Calculated properties

- HfNiSi3(100) (Cmmm, no. 65), 5.8 Å film: vdW-DF2 (remark: doubtful: it includes the strain energy of another functional's geometry) surface energy σ 0.95 J/m^2
- Ti3IrO(110) (Cmcm, no. 63), 8.6 Å film: DFT-HSE06 (remark: doubtful: it includes the strain energy of another functional's geometry) surface energy σ 2.24 J/m^2
- CrP4 (C2/c), (001) surface, 10.6 Å film: DFT-PBEsol surface energy σ 1.05 J/m^2
- Mg4AgGa5(110) (P4/mmm, no. 123), 4.2 Å film: DFT-HSE06 (remark: doubtful: it includes the strain energy of another functional's geometry) surface energy σ 0.70 J/m^2
- AlB2-type HfB2 (P6/mmm), (11-20) surface, 10.9 Å film: DFT-r2SCAN surface energy σ 3.81 J/m^2
- CaPdPtGe2(100) (I-4m2, no. 119), 4.3 Å film: DFT-HSE06 (remark: doubtful: it includes the strain energy of another functional's geometry) surface energy σ 0.92 J/m^2
- Hf5MnFe4(110) (P4/mmm, no. 123), 6.6 Å film: DFT-PBEsol surface energy σ 2.50 J/m^2
- LaPtGe2(001) (Cmcm, no. 63), 6.6 Å film: rev-vdW-DF2 (remark: doubtful: it includes the strain energy of another functional's geometry) surface energy σ 1.16 J/m^2
- PtBiSe(001) (P2_13, no. 198), 12.9 Å film: DFT-r2SCAN surface energy σ 0.46 J/m^2
- SrVZnF6 (P312), (11-20) surface, 5.4 Å film: DFT-PBEsol surface energy σ 0.54 J/m^2
- Ag7Al(100) (I4/mmm, no. 139), 4.0 Å film: DFT-r2SCAN surface energy σ 1.05 J/m^2
- HfNbMnCo(110) (F-43m, no. 216), 8.7 Å film: DFT-r2SCAN surface energy σ 2.20 J/m^2